Simulation summary

Hf<sub>3</sub>Ga<sub>2</sub>Al<sub>4</sub> (C2/m)
functional: r2SCAN
electric field gradient V<sub>zz</sub> at Ga: 6.43 ×10²¹ V/m²
η<sub>Q</sub>(Ga): 0.16
Ga NQCC (absolute value): 26.6 MHz
maximum gallium nuclear quadrupole resonance (NQR) frequency: 13.3 MHz

LaInCl<sub>4</sub> (Pnma)
functional: r²SCAN+rVV10
electric field gradient V<sub>zz</sub> at La: -3.76 ×10²¹ V/m²
η<sub>Q</sub>(La): 0.44
La NQCC (absolute value): 18.7 MHz
maximum lanthanum nuclear quadrupole resonance (NQR) frequency: 3.93 MHz
electric field gradient V<sub>zz</sub> at In: -1.36 ×10²¹ V/m²
η<sub>Q</sub>(In): 0.82

FeNi2Ir (P4/mmm)
functional: r2SCAN
electric field gradient V<sub>zz</sub> at Fe: 3.39 ×10²¹ V/m²
η<sub>Q</sub>(Fe): 0.00
electric field gradient V<sub>zz</sub> at Ni: -2.79 ×10²¹ V/m²
η<sub>Q</sub>(Ni): 0.72
Ni NQCC (absolute value): 10.9 MHz
maximum nickel nuclear quadrupole resonance (NQR) frequency: 5.91 MHz

Rb<sub>2</sub>EuMgBi<sub>2</sub> (P-4m2)
functional: r²SCAN+rVV10
electric field gradient V<sub>zz</sub> at Rb: -1.12 ×10²¹ V/m²
η<sub>Q</sub>(Rb): 0.32
Rb NQCC (absolute value): 3.61 MHz
maximum rubidium nuclear quadrupole resonance (NQR) frequency: 1.83 MHz
electric field gradient V<sub>zz</sub> at Eu: 2.21 ×10²¹ V/m²
η<sub>Q</sub>(Eu): 0.00

BaPdCr<sub>2</sub>O<sub>8</sub> (P-3)
functional: r2SCAN
electric field gradient V<sub>zz</sub> at Ba: -7.71 ×10²¹ V/m²
η<sub>Q</sub>(Ba): 0.00
Ba NQCC (absolute value): 44.0 MHz
maximum barium nuclear quadrupole resonance (NQR) frequency: 22.0 MHz
electric field gradient V<sub>zz</sub> at Cr: 2.30 ×10²¹ V/m²
η<sub>Q</sub>(Cr): 0.00

CaZrO<sub>3</sub> (R3c)
functional: r2SCAN
electric field gradient V<sub>zz</sub> at Ca: 2.81 ×10²¹ V/m²
η<sub>Q</sub>(Ca): 0.00
Ca NQCC (absolute value): 2.77 MHz
maximum calcium nuclear quadrupole resonance (NQR) frequency: 0.594 MHz
electric field gradient V<sub>zz</sub> at Zr: 3.07 ×10²¹ V/m²
η<sub>Q</sub>(Zr): 0.00

DyCoSi (Pnma)
functional: r2SCAN
electric field gradient V<sub>zz</sub> at Co: 4.76 ×10²¹ V/m²
η<sub>Q</sub>(Co): 0.98
Co NQCC (absolute value): 48.3 MHz
maximum cobalt nuclear quadrupole resonance (NQR) frequency: 9.30 MHz
electric field gradient V<sub>zz</sub> at Si: 1.63 ×10²¹ V/m²
η<sub>Q</sub>(Si): 0.12

La2PdPt3Ge4 (P-4m2)
functional: r2SCAN
electric field gradient V<sub>zz</sub> at La: 2.86 ×10²¹ V/m²
η<sub>Q</sub>(La): 0.54
La NQCC (absolute value): 14.2 MHz
maximum lanthanum nuclear quadrupole resonance (NQR) frequency: 2.96 MHz
electric field gradient V<sub>zz</sub> at Pd: 3.67 ×10²¹ V/m²
η<sub>Q</sub>(Pd): 0.00

Cm<sub>2</sub>SiAt<sub>2</sub> (P-3m1)
functional: r²SCAN+rVV10
electric field gradient V<sub>zz</sub> at Si: -0.38 ×10²¹ V/m²
η<sub>Q</sub>(Si): 0.00
electric field gradient V<sub>zz</sub> at At: 9.17 ×10²¹ V/m²
η<sub>Q</sub>(At): 0.00

CaSn<sub>5</sub>Cl<sub>12</sub> (C2/m)
functional: r²SCAN+rVV10
electric field gradient V<sub>zz</sub> at Ca: 1.61 ×10²¹ V/m²
η<sub>Q</sub>(Ca): 0.01
Ca NQCC (absolute value): 1.59 MHz
maximum calcium nuclear quadrupole resonance (NQR) frequency: 0.341 MHz

ordered RhIn<sub>0.5</sub>Ga<sub>0.5</sub> (P4/mmm)
functional: r2SCAN
electric field gradient V<sub>zz</sub> at Rh: 1.58 ×10²¹ V/m²
η<sub>Q</sub>(Rh): 0.00
electric field gradient V<sub>zz</sub> at In: -3.90 ×10²¹ V/m²
η<sub>Q</sub>(In): 0.00
In NQCC (absolute value): 72.9 MHz
maximum indium nuclear quadrupole resonance (NQR) frequency: 12.1 MHz

Ti<sub>5</sub>CuIn<sub>4</sub> (P4/mmm)
functional: r2SCAN
electric field gradient V<sub>zz</sub> at Cu: -2.95 ×10²¹ V/m²
η<sub>Q</sub>(Cu): 0.00
Cu NQCC (absolute value): 15.7 MHz
maximum copper nuclear quadrupole resonance (NQR) frequency: 7.84 MHz

Tl<sub>2</sub>OsO<sub>2</sub>F<sub>4</sub> (C2/m)
functional: r2SCAN
electric field gradient V<sub>zz</sub> at F: 15.7 ×10²¹ V/m²
η<sub>Q</sub>(F): 0.20

SrMgAu<sub>4</sub>Al<sub>2</sub> (R-3m)
functional: r2SCAN
electric field gradient V<sub>zz</sub> at Sr: -0.49 ×10²¹ V/m²
η<sub>Q</sub>(Sr): 0.00
Sr NQCC (absolute value): 3.65 MHz
maximum strontium nuclear quadrupole resonance (NQR) frequency: 0.608 MHz
electric field gradient V<sub>zz</sub> at Mg: 0.51 ×10²¹ V/m²
η<sub>Q</sub>(Mg): 0.00

CaPd<sub>7</sub>Te<sub>2</sub> (I4/mmm)
functional: r2SCAN
electric field gradient V<sub>zz</sub> at Ca: 0.22 ×10²¹ V/m²
η<sub>Q</sub>(Ca): 0.00
Ca NQCC (absolute value): 0.222 MHz
maximum calcium nuclear quadrupole resonance (NQR) frequency: 0.048 MHz
electric field gradient V<sub>zz</sub> at Te: 4.92 ×10²¹ V/m²
η<sub>Q</sub>(Te): 0.00

Mg<sub>3</sub>TiO<sub>2</sub>(BO<sub>3</sub>)<sub>2</sub> (Pmc2<sub>1</sub>)
functional: r2SCAN
electric field gradient V<sub>zz</sub> at Ti: 6.28 ×10²¹ V/m²
η<sub>Q</sub>(Ti): 0.74
Ti NQCC (absolute value): 37.5 MHz
maximum titanium nuclear quadrupole resonance (NQR) frequency: 7.56 MHz